Calculated properties

tetragonal USbS [P4/nmm], plutonium dopant on a uranium site, on 1 of 8 sublattice sites | MACE-MPA-0 (machine-learned potential) | substitution energy -1.1 eV
tetragonal Ta2VRh [P42/mmc], titanium dopant on a tantalum site, on 1 of 16 sublattice sites | SG4 (remark: doubtful: it includes the strain energy of another functional's geometry) | substitution energy -0.4 eV